First-principles data

TiCo2P2 (P-3m1), (11-20) surface, 3.6 Å film by BEEF-vdW (remark: doubtful: the result may owe much to the strain of another method's geometry) => largest spin moment on one atom 1.168 μB
strontium nickel germanide (Sr2NiGe) (R3m, No. 160), (11-20)-oriented surface, 8.4-Å-thick slab by PBEsol => density of states within about 0.2 eV of the Fermi level 0.885 states/eV per atom
intermetallic Ti4Fe3Pd (P4/mmm, No. 123), neutral vacancy on the palladium sublattice, supercell of 32 atoms by r2SCAN (remark: doubtful) => largest shift of a host atom 0.115 Å
intermetallic YAu8Al4 (C2/m, No. 12), neutral carbon interstitial, supercell of 26 atoms by LDA => density of states within about 0.4 eV of the Fermi level 0.311 states/eV per atom
lead tin sulfide (Pb3SnS4) (Cmmm, No. 65), indium replacing lead (site 2 of 2), substituted fraction x = 1/12 by PET-OMat-S (machine-learned potential) => substitution energy 0.44 eV
zirconium titanium platinum silicide (Zr2TiPt4Si4) (Immm, No. 71) by HSE06 => density of states within about 0.4 eV of the Fermi level 0.182 states/eV per atom, energy of mixing from Zr3Pt4Si4 and Ti3Pt4Si4 in the Immm structure 39.30 meV/atom
neptunium triiodide (Cmcm, No. 63) by r²SCAN+D3(BJ) => net moment 1.00 μB/atom
Sb3Te2 (R-3m, No. 166) by r²SCAN+SOC => density of states within about 0.2 eV of the Fermi level 0.536 states/eV per atom
tungsten ruthenium boride (WRuB4) (P-6m2, No. 187) by TM (remark: doubtful: it includes the strain energy of another functional's geometry) => energy of formation -0.33 eV/atom
2H-barium nickelate (P6_3/mmc, No. 194), zirconium replacing nickel, substituted fraction x = 1/6 by CAM-B3LYP => computed widest gap near the Fermi level 6.207 eV, computed gap between filled and empty levels 6.207 eV
intermetallic In6Al7 (R-3m, No. 166) by HSE06 (remark: doubtful) => density of states within about 0.4 eV of the Fermi level 0.346 states/eV per atom
Sc2ZrNiAu2Al3 (Amm2, No. 38) by HSE06 (remark: doubtful: it includes the strain energy of another functional's geometry) => energy of formation -0.78 eV/atom
HfGe3Si2N8 (R3m, No. 160), neutral vacancy on the germanium sublattice, supercell of 28 atoms by r2SCAN => mean outward shift of the defect site's first shell of neighbours 0.072 Å, largest shift of a host atom 1.456 Å
antifluorite lithium sulfide (Fm-3m, No. 225), (110)-oriented surface, 22.1-Å-thick slab by SCAN (remark: doubtful: it includes the strain energy of another functional's geometry) => surface energy 0.61 J/m2
Cs2TiBr5I (I4mm, No. 107), (100)-oriented surface, 7.7-Å-thick slab by PBEsol => ionization energy 6.12 eV
lanthanum copper oxide (La2Cu2O5) (Cm, No. 8) by PBEsol => density of states within about 0.4 eV of the Fermi level 0.388 states/eV per atom, spin polarisation near the Fermi level -21.39 %, largest spin moment on one atom 0.340 μB
Sr2AuBiO6 (C2/m), Y substituting for Sr, 1 in 10 by optB88-vdW (remark: doubtful: it includes the strain energy of another functional's geometry) => substitution energy -2.03 eV
intermetallic Fe3Pd5 (Cmmm, No. 65), neutral palladium antisite on the iron site (next to 2 Fe and 10 Pd), supercell size: 32 atoms, chemical potential limit: Fe-rich by r2SCAN => defect formation energy 0.17 eV
MgRhCuSn (F-43m), (110) surface, 11.1 Å film by r2SCAN => work function 4.22 eV
NdSb2O4I (P4/mmm, No. 123) by PBEsol => net moment 0.37 μB/atom
intermetallic HfTi3Al2 (P-3m1, No. 164), gallium replacing aluminum, substituted fraction x = 1/12 by r2SCAN => density of states within about 0.4 eV of the Fermi level 0.925 states/eV per atom
Cd5Hg2S6Se (Imm2, No. 44), manganese replacing cadmium (site 3 of 5), substituted fraction x = 1/10 by r2SCAN => computed widest gap near the Fermi level 0.666 eV, computed gap between filled and empty levels 0.666 eV
Ca2VMnO7 (Cm), neutral O vacancy (site 3 of 5), 33-atom cell, from the pure elements by HSE06 => defect formation energy 0.89 eV
Zr2TaFe (P4mm), (110) surface, 10.9 Å film by HSE06 => density of states within about 0.2 eV of the Fermi level 0.528 states/eV per atom, spin polarisation near the Fermi level 0.11 %, largest spin moment on one atom 2.684 μB